Computed values

orthorhombic strontium carbonate in Ama2, #40 by r²SCAN → formation enthalpy -2.4 eV/atom; vs observed: SrCO3 (Pnma): formation enthalpy -1220.1 kJ/mol (298 K)
hexagonal PtNa in P6$_{3}$/mmc, #194 by r²SCAN → crystal density 10.97 g/cm^3, E$_{hull}$ (compound itself excluded from the hull) 99 meV/atom, crystal binding energy relative to isolated atoms 3.61 eV/atom, density of states at the Fermi energy 0.33 per eV per atom
cubic Ta$_{3}$N$_{4}$ in Pm$\bar{3}$m, #221 by r²SCAN → lowest plasma energy ħω_p over all polarisations 7.78 eV, integrated solar absorptance A$_{sol}$ of an optically flat surface 31 %, plasmonic figure of merit −ε′/ε″ at 633 nm 1.54, reflectance at 633 nm 62 %
low-cristobalite AlPO4 in C2221 by r²SCAN → formation enthalpy -2.9 eV/atom; vs observed: AlPO4 (phase not stated): formation enthalpy -1733.8 kJ/mol (single crystal, 298 K)
scrutinyite (lead dioxide) by HSE06 → calculated min. direct gap 0.30 eV, crystal density 9.80 g/cm^3, E$_{hull}$ (compound itself excluded from the hull) 14 meV/atom; vs observed: density 9.87 g/cm³ (scrutinyite)
tetragonal ZnGeTe$_{5}$ in I$\bar{4}$, #82 by r2SCAN+rVV10 → crystal density 5.91 g/cm^3, E$_{hull}$ (compound itself excluded from the hull) 12 meV/atom, crystal binding energy relative to isolated atoms 2.76 eV/atom
trigonal AuCo$_{2}$NaO$_{4}$ in P$\bar{3}$m1, #164 by r2SCAN+U → total magnetic moment per atom 0.0 μ_B/atom
tetragonal Pd$_{2}$MgY$_{2}$ in P4/mbm, #127 by r²SCAN → formation enthalpy -0.8 eV/atom
orthorhombic NbGaPb$_{2}$O$_{6}$ in Cmc2$_{1}$, #36 by r²SCAN (remark: or more) → maximum directional electron effective mass 50 m0
monoclinic NaSbSe$_{2}$ in Cc, #9 by r²SCAN → ε$_{∞}$ (r2SCAN) 9.38
EuZnCl4 in I41/a by r2SCAN+rVV10 → formation enthalpy -2.1 eV/atom
tetragonal Th$_{2}$N$_{2}$I in I4/mmm, #139 by r²SCAN → calculated VBM–CBM gap 0.0 eV
orthorhombic Ir$_{2}$ZrGdH$_{4}$ in Amm2, #38 by r²SCAN → formation enthalpy -0.6 eV/atom
monoclinic lead(II) oxide in P2$_{1}$/c, #14 by r2SCAN+rVV10 → pressure coefficient of the mean refractive index 62.54 10⁻³ per GPa, maximum stress-optic coefficient 28.5 per TPa, maximum acousto-optical figure of merit n⁶p²/(ρv³) for longitudinal sound waves 243.16 10⁻¹⁵ s³/kg, Brillouin figure (n⁷p²/ρv)_max 1585.5 10⁻⁹ m² s/kg
rhombohedral Th$_{2}$ZnBaN$_{4}$ in R$\bar{3}$m, #166 by r2SCAN+rVV10 → maximum local moment m$_{max}$ 0.17 Bohr magnetons, saturation magnetic polarisation J$_{s}$ 0.06 T, absolute spin polarisation at the Fermi level 57 %, ferromagnetic stabilization energy relative to the lowest competing magnetic order 12.9 meV per magnetic atom
half-Heusler CdLiAs in F$\bar{4}$3m, #216, temperature: 300, grain: 50 by Boltzmann equation in r2SCAN → lattice thermal conductivity (κ$_{xx}$ + κ$_{yy}$ + κ$_{zz}$)/3 at room temperature (r2SCAN, BTE) 7.51 W m⁻¹ K⁻¹, lowest directional κ$_{L}$ at room temperature (r2SCAN, phonon BTE) 7.51 W m⁻¹ K⁻¹, anisotropy factor κ$_{lat}$(max)/κ$_{lat}$(min) at room temperature from the BTE with the r2SCAN meta-GGA 1.00, average frequency-normalised phonon linewidth at room temperature (Boltzmann transport, r2SCAN) 3.0 %, wave-like tunneling fraction of the lattice thermal conductivity at room temperature from the Boltzmann transport equation with r2SCAN 1 %, lattice thermal conductivity κ$_{L}$ at room temperature with 50 nm grains (r2SCAN) 2.1 W m⁻¹ K⁻¹
delta′-dititanium nitride in I4$_{1}$/amd, #141 by r²SCAN → bulk resistivity at room temperature 38 μΩ·cm
tetragonal Sr$_{5}$Ge$_{3}$ in I4/mcm, #140 by r²SCAN → crystal density 4.14 g/cm^3, E$_{hull}$ (compound itself excluded from the hull) 7 meV/atom, crystal binding energy relative to isolated atoms 3.24 eV/atom, density of states at the Fermi energy 0.25 per eV per atom
rhombohedral Cs$_{3}$Ge$_{3}$SbCl$_{12}$ in R3m, #160 by r2SCAN+rVV10 → formation enthalpy -1.5 eV/atom
BaTe in Pm-3m by r2SCAN+rVV10 → formation enthalpy -2.0 eV/atom; vs observed: BaTe (Fm-3m): formation enthalpy -269.6 kJ/mol
zinc blende cadmium sulphide by HSE06+D3 → calculated min. direct gap 2.20 eV, crystal density 4.90 g/cm^3, E$_{hull}$ (compound itself excluded from the hull) -378 meV/atom; vs observed: band gap 2.4 eV (sphalerite), density 4.87 g/cm³ (β, zincblende)
Be5Sb2Br4 in P31m by perturbation theory for the dielectric response (r2SCAN) → ε$_{∞}$ (polaron model input) 5.18
tetragonal Bi$_{2}$Ir$_{2}$Cs in I4/mmm, #139, wavelength: 633, thickness: 10 by r²SCAN → polarization-dependent reflectance difference (633 nm) 14 points, volume-normalized absorption cross-section of a small spherical particle in water, averaged over λ = 400–700 nm 14.2 μm² per μm³, volume-normalized absorption cross-section of a small spherical particle in water, averaged over λ = 700–1350 nm 4.3 μm² per μm³, average interband ε$_{2}$ from 800 to 2500 nm 5.7
Ba4N2HCl in R-3m by G0W0 with spin-orbit coupling → calculated VBM–CBM gap 2.1 eV
orthorhombic MoLiO$_{3}$ in Pnma, #62 by r²SCAN → calculated VBM–CBM gap 0.0 eV
InVO4 in Cmcm, temperature: 300 by Boltzmann equation in PET-MAD, on a structure that the potential relaxed and DFT didn't → mean lattice thermal conductivity κ$_{L}$ at room temperature (BTE, machine learning potential) 12.10 W m⁻¹ K⁻¹, largest eigenvalue of the κ$_{l}$ tensor at room temperature (MLIP + BTE) 15.23 W m⁻¹ K⁻¹, lowest directional lattice thermal conductivity at room temperature from the Boltzmann transport equation with a machine-learning interatomic potential 9.95 W m⁻¹ K⁻¹, max/min LTC anisotropy at room temperature (MLIP-BTE) 1.53, κ$_{L}$,avg (300 K, isotopically pure, BTE, MLIP) 12.12 W m⁻¹ K⁻¹, average phonon linewidth as a percentage of frequency at room temperature from a BTE calculation with a machine learning potential (MLP) 1.6 %
hexagonal CuNaS in P6$_{3}$/mmc, #194 by r²SCAN → average volume per atom 18 Å^3/atom
cubic IrCaAs in P2$_{1}$3, #198, temperature: 300, grain: 50 by Boltzmann equation in PET-MAD, on a structure that the potential relaxed and DFT didn't → fractional contribution of the wave-like channel to κ$_{ph}$ at room temperature from the BTE using a machine-learning potential (MLP) 10 %, 4ph share of the total scattering rate of heat-carrying phonons at room temperature (phonon BTE with an ML potential) 7 %, mean free path above which phonons carry half of the heat at room temperature (Boltzmann transport, machine-learned potential) 20.7 nm, orientationally averaged lattice thermal conductivity κ$_{lat}$ with grain-boundary scattering (d = 50 nm, T = 300 K, ML potential, BTE) 0.81 W m⁻¹ K⁻¹
tetragonal TaTiInO$_{6}$ in P4$_{2}$nm, #102, temperature: 300, bands: hse06, carriers: holes, doping: 19 by derived from HSE06 and from r2SCAN's bands fitted to HSE06's (with spin-orbit coupling) → calculated band gap with SOC 3.90 eV
orthorhombic Na$_{2}$KAs in Pmmn, #59 by r2SCAN+rVV10 → crystal density 2.29 g/cm^3, E$_{hull}$ (compound itself excluded from the hull) 26 meV/atom, crystal binding energy relative to isolated atoms 2.07 eV/atom
monoclinic CuLiSbO$_{4}$ in P2/m, #10 by r²SCAN → crystal density 5.28 g/cm^3, E$_{hull}$ (compound itself excluded from the hull) 69 meV/atom, crystal binding energy relative to isolated atoms 4.22 eV/atom
rhombohedral HfHg$_{2}$F$_{6}$ in R3m, #160 by G0W0@r2SCAN (with r2SCAN's spin-orbit coupling added) → smallest direct bandgap in single-shot GW (G₀W₀) with spin–orbit effects 4.61 eV, calculated energy difference between the lowest direct and fundamental quasiparticle gaps (G₀W₀ including spin–orbit coupling) 0.22 eV